Simulation summary

We ran r2SCAN+rVV10 on the reaction O-H* + Mo(MeCp)(CO)2(NO) → O-Mo(CO)2(NO)* + MeCpH (Mo(MeCp)(CO)2(NO) = dicarbonyl(methylcyclopentadienyl)(nitrosyl)molybdenum) on β-Si₃N₄(0001) with 6.0 OH/nm² and 6.0 NH/nm² (slab cell with a surface area of 1.50 nm²) (remark: not checked against measurements; the slab has a lower form) and found that its energy of the separated products relative to the separated reactants is 0.92 eV.